Calculated properties

[r2SCAN meta-GGA] La₃Ag₉Ga₂ (Immm, orthorhombic): bulk resistivity times mean free path along the axis where the product is largest = 34.7 ×10⁻¹⁶ Ω m²
[r2SCAN+U] KLi₂UBr₆ (C2/c, monoclinic): Li–Br nearest-neighbor distance = 2.50 Å, U–Br nearest-neighbor distance = 2.90 Å, K–Br nearest-neighbor distance = 3.19 Å
[r2SCAN meta-GGA] Zn₂Ga₆Sn (P4/mmm, tetragonal): plasma energy ħω_p = 9.47 eV, RMS Fermi velocity = 13.4 ×10⁵ m/s, resistivity–mean free path product (ρλ) = 7.65 ×10⁻¹⁶ Ω m², ħω_p,min = 8.14 eV, maximum Drude plasma frequency = 10.07 eV, ρλ along the most favorable axis = 6.79 ×10⁻¹⁶ Ω m²
[r2SCAN meta-GGA] Co2PdPt3 (P4/mmm): N_3d(E_F) of Co in states/(eV·Co atom) = 1.07, N_4d(E_F) of Pd in states/(eV·Pd atom) = 0.62, N_5d(E_F) of Pt in states/(eV·Pt atom) = 0.44
[r2SCAN shifted to the HSE06 gap] Y₂NpO₆ (P4₂/mnm, tetragonal): direct optical absorption onset E_onset at 1 μm⁻¹ = 3.83 eV, calculated offset of the absorption onset above the band gap = 0.11 eV, direct optical absorption onset E_onset at 10 μm⁻¹ = 4.72 eV, direct absorption coefficient at 589 nm = 0.00 per μm, η_max of an ideal 0.5 μm thick solar cell (direct transitions only) = 0.2 %
[r2SCAN meta-GGA] Sr₂PdZnGa₂ (Ibam, orthorhombic): shear modulus = 22.8 GPa, Young's modulus of elasticity = 57.7 GPa, transverse contraction ratio = 0.26, mass density = 5.51 g cm⁻³, bulk modulus B = 40.4 GPa, elastic anisotropy index Aᵁ = 0.58
[r2SCAN+rVV10] YbZn₂Sb₂ (P3̄m1, trigonal): imaginary part of the interband dielectric function at 3 eV = 22, imaginary part of the interband dielectric function at 5 eV = 10
[HSE06 hybrid DFT] La2PuTaN5 (Cmc21): calculated band-gap energy = 1.22 eV
[r2SCAN meta-GGA] Ce₂IrIn₈ (P4/mmm, tetragonal) (remark: metallic, and in good metals electrons carry most of the heat): bulk modulus divided by modulus of rigidity = 1.61, longitudinal acoustic velocity = 3.83 km/s, transverse elastic wave velocity v_t = 2.23 km/s, mean sound velocity v_m = 2.48 km/s, Θ_D = 254 K, minimum lattice thermal conductivity = 0.55 W/mK
[r2SCAN meta-GGA] BaNiS2 (P4/nmm): DOS at E_F = 0.30 per eV per atom
[r2SCAN meta-GGA] La₃Ni₈In (R3m, rhombohedral): plasma energy ħω_p = 2.22 eV, RMS Fermi velocity = 2.23 ×10⁵ m/s, resistivity–mean free path product (ρλ) = 23.8 ×10⁻¹⁶ Ω m², ħω_p,min = 1.65 eV, maximum Drude plasma frequency = 2.45 eV, ρλ along the most favorable axis = 19.8 ×10⁻¹⁶ Ω m²
[r2SCAN meta-GGA] YbIrSi (Pnma, orthorhombic): average Bader volume of Yb = 14.4 Å^3, average Bader volume of Ir = 23.7 Å^3, average Bader volume of Si = 14.2 Å^3
[r2SCAN+rVV10] KCdZnCl5 (C2/c): energy separation between the two highest valence bands = 0.06 eV
[r2SCAN meta-GGA] Ta₄Fe₃Ru (P4/mmm, tetragonal): bulk modulus = 226 GPa
[r2SCAN meta-GGA] NiRu₂Al₃ (P4/mmm, tetragonal): imaginary part of the interband dielectric function at 3 eV = 8.6, imaginary part of the interband dielectric function at 5 eV = 7.2
[r2SCAN shifted to the HSE06 gap] TlCrRuO₆ (P312, trigonal): RI (long-wavelength limit) = 2.96, high-frequency dielectric constant ε_∞ = 8.79, RI at 589 nm = 4.33, long-wavelength birefringence = 0.415, optical anisotropy Δn (589 nm) = 0.716, direct optical absorption onset E_onset at 1 μm⁻¹ = 1.97 eV